First-principles data

Mn3FeRh4 (Pmmm) by DFT (r2SCAN) => formation enthalpy -0.39 eV per atom
Mg₄Au₅Ge (P4/mmm, no. 123) by DFT (r2SCAN) => formation enthalpy -0.44 eV per atom
BaMn₂Ga₉ (P6/mmm, no. 191) by DFT (r2SCAN) => formation enthalpy -0.22 eV per atom
Tl₂Mn₂SbSe₆ (C2/m, no. 12) by r2SCAN+rVV10 => formation enthalpy -0.54 eV per atom
Zr₂Nb₃Ru (P6₃/mmc, no. 194) by DFT (r2SCAN) => formation enthalpy -0.21 eV per atom
Pt8In2Bi (P4/mmm) by DFT (r2SCAN) => formation enthalpy -0.33 eV per atom
MnFe₄ (Fmmm, no. 69) by DFT (r2SCAN) => formation enthalpy 0.09 eV per atom
AgCuZrSe₃ (P2₁/m, no. 11) by DFT (r2SCAN) => formation enthalpy -0.85 eV per atom
CuMn₂O₅ (C2/c, no. 15) by r2SCAN+U => formation enthalpy -1.50 eV per atom
MgNiCuGa (F4̄3m, no. 216) by DFT (r2SCAN) => formation enthalpy -0.22 eV per atom
Hf₂RuSi₂ (P4/mbm, no. 127) by DFT (r2SCAN) => formation enthalpy -0.92 eV per atom
Na₃Cr₄F₁₂ (R3̄, no. 148) by r2SCAN+U => formation enthalpy -2.86 eV per atom